Calculated properties

Calculations on Cd6As in P4/mmm with r2SCAN+rVV10 yield a flat-surface absorptance averaged over the solar spectrum of 23 %, a −ε′/ε″ (633 nm) of 0.83, a 633 nm reflectivity of 70 %, a visible light transmittance of a film 10 nm thick of 21 %, a polarization contrast in reflectance at 633 nm of 20 points and an average interband ε2 from 800 to 2500 nm of 48.1. With DFT-r2SCAN, we obtain for MgPtIn in F-43m a flat-surface absorptance averaged over the solar spectrum of 24 %, a −ε′/ε″ (633 nm) of 2.26, a 633 nm reflectivity of 83 %, a visible light transmittance of a film 10 nm thick of 42 %, a polarization contrast in reflectance at 633 nm of 0 points and a middle principal plasma frequency normalised by the highest of 1. With r2SCAN+rVV10, we obtain for KTl2Bi in Fm-3m a flat-surface absorptance averaged over the solar spectrum of 45 %, a −ε′/ε″ (800 nm) of 0.00 and a middle principal plasma frequency normalised by the highest of 1. Calculations on Mg2RhSi in F-43m with DFT-r2SCAN yield a flat-surface absorptance averaged over the solar spectrum of 48 %, a −ε′/ε″ (633 nm) of 0.00, a 633 nm reflectivity of 32 %, a visible light transmittance of a film 10 nm thick of 36 %, a polarization contrast in reflectance at 633 nm of 0 points and an average interband ε2 from 800 to 2500 nm of 8.4. With DFT-r2SCAN, we obtain for SrCu2As2 in I4/mmm a flat-surface absorptance averaged over the solar spectrum of 52 %, a −ε′/ε″ (633 nm) of 0.11, a 633 nm reflectivity of 42 % and a visible light transmittance of a film 10 nm thick of 48 %. Calculations on Ti2Nb3 in I4/mmm with DFT-r2SCAN yield a flat-surface absorptance averaged over the solar spectrum of 31 %, a −ε′/ε″ (633 nm) of 0.44, a 633 nm reflectivity of 56 % and a T_vis (10 nm film) of 29 %. Calculations on ZrCuSb in P63/mmc with DFT-r2SCAN yield a flat-surface absorptance averaged over the solar spectrum of 47 %, a −ε′/ε″ (555 nm) of 0.00, a 555 nm reflectivity of 50 %, a visible light transmittance of a film 10 nm thick of 23 % and a polarization contrast in reflectance at 555 nm of 0 points. Calculations on ThSn4Sb5 in R-3m with DFT-r2SCAN yield a flat-surface absorptance averaged over the solar spectrum of 28 %, a −ε′/ε″ (633 nm) of 0.34, a 633 nm reflectivity of 70 % and a visible light transmittance of a film 10 nm thick of 10 %. Calculations on CaRhSi in Pnma with DFT-r2SCAN yield a flat-surface absorptance averaged over the solar spectrum of 48 %, a −ε′/ε″ (633 nm) of 0.22, a 633 nm reflectivity of 52 %, a visible light transmittance of a film 10 nm thick of 39 %, a polarization contrast in reflectance at 633 nm of 17 points and an average interband ε2 from 800 to 2500 nm of 27.3. With r2SCAN+rVV10, we obtain for 1T-palladium diselenide in P-3m1 a flat-surface absorptance averaged over the solar spectrum of 32 %, a −ε′/ε″ (633 nm) of 0.29, a 633 nm reflectivity of 66 %, a visible light transmittance of a film 10 nm thick of 16 %, a polarization contrast in reflectance at 633 nm of 7 points and an average interband ε2 from 800 to 2500 nm of 45.6. With DFT-r2SCAN, we obtain for TaWSi4 in Cmmm a flat-surface absorptance averaged over the solar spectrum of 52 %, a −ε′/ε″ (633 nm) of 0.00, a 633 nm reflectivity of 45 % and a visible light transmittance of a film 10 nm thick of 19 %. Calculations on CaPtP in P6_3/mmc with r2SCAN+rVV10 yield a flat-surface absorptance averaged over the solar spectrum of 45 %, a −ε′/ε″ (633 nm) of 1.25 and a 633 nm reflectivity of 62 %. Calculations on ScZr3S6 in C2/m with DFT-r2SCAN yield a flat-surface absorptance averaged over the solar spectrum of 61 % and a visible light transmittance of a film 200 nm thick of 3 %. With DFT-r2SCAN, we obtain for ScGa3Al2 in P-3m1 a flat-surface absorptance averaged over the solar spectrum of 23 %, a −ε′/ε″ (633 nm) of 0.60, a 633 nm reflectivity of 75 %, a visible light transmittance of a film 10 nm thick of 10 %, a polarization contrast in reflectance at 633 nm of 0 points and a middle principal plasma frequency normalised by the highest of 1. With DFT-r2SCAN, we obtain for BaIn6Sb2 in P4/mmm a flat-surface absorptance averaged over the solar spectrum of 27 %, a −ε′/ε″ (633 nm) of 0.98, a 633 nm reflectivity of 76 %, a visible light transmittance of a film 10 nm thick of 17 % and a polarization contrast in reflectance at 633 nm of 11 points. With DFT-r2SCAN, we obtain for CuHg2Cl2 in P-4m2 a flat-surface absorptance averaged over the solar spectrum of 55 % and a middle principal plasma frequency normalised by the highest of 1.